{"formula": "PdIr₂Hf", "sg": "P4/mmm, #123", "xc": "DFT-r2SCAN", "L* value": 74, "CIELAB a* (+ red, − green)": 4, "b*": -6, "chroma in the CIE L*a*b* colour space": 8}
{"formula": "AlAg₃Sr₄", "sg": "Pmm2, #25", "xc": "DFT-r2SCAN", "L* value": 83, "CIELAB a* (+ red, − green)": -4, "b*": 8, "chroma in the CIE L*a*b* colour space": 9}
{"formula": "LaAlSn2", "sg": "P4/mmm", "xc": "DFT-r2SCAN", "L* value": 86, "CIELAB a* (+ red, − green)": 1, "b*": 2, "chroma in the CIE L*a*b* colour space": 3}
{"formula": "FeNp", "sg": "Fd3̄m, #227", "xc": "DFT-r2SCAN", "L* value": 86, "CIELAB a* (+ red, − green)": -2, "b*": 5, "chroma in the CIE L*a*b* colour space": 6}
{"formula": "SnSc₆S₄", "sg": "Cmcm, #63", "xc": "DFT-r2SCAN", "L* value": 72, "CIELAB a* (+ red, − green)": 11, "b*": 8, "chroma in the CIE L*a*b* colour space": 13}
{"formula": "In₃HgNa₂", "sg": "Pmm2, #25", "xc": "DFT-r2SCAN", "L* value": 91, "CIELAB a* (+ red, − green)": -2, "b*": 12, "chroma in the CIE L*a*b* colour space": 12}
{"formula": "Pt5InSb", "sg": "P4/mmm", "xc": "DFT-r2SCAN", "L* value": 86, "CIELAB a* (+ red, − green)": -3, "b*": 4, "chroma in the CIE L*a*b* colour space": 4}
{"formula": "La₄Ba₂As₃O₂", "sg": "I4/mmm, #139", "xc": "r2SCAN+rVV10", "L* value": 57, "CIELAB a* (+ red, − green)": 0.00, "b*": -13, "chroma in the CIE L*a*b* colour space": 13}
{"formula": "Zn₂Ag₃La₂", "sg": "Cmcm, #63", "xc": "DFT-r2SCAN", "L* value": 82, "CIELAB a* (+ red, − green)": 0.00, "b*": 5, "chroma in the CIE L*a*b* colour space": 5}
{"formula": "Ag₅Mg₄Ca", "sg": "P4/mmm, #123", "xc": "DFT-r2SCAN", "L* value": 91, "CIELAB a* (+ red, − green)": -1, "b*": -1, "chroma in the CIE L*a*b* colour space": 1}
{"formula": "ZnPdIr₂Sc₄", "sg": "R3̄m, #166", "xc": "DFT-r2SCAN", "L* value": 71, "CIELAB a* (+ red, − green)": 1, "b*": 10, "chroma in the CIE L*a*b* colour space": 10}
{"formula": "Heusler GaMnRu₂", "sg": "Fm3̄m, #225", "xc": "DFT-r2SCAN", "L* value": 80, "CIELAB a* (+ red, − green)": 0.00, "b*": -1, "chroma in the CIE L*a*b* colour space": 1}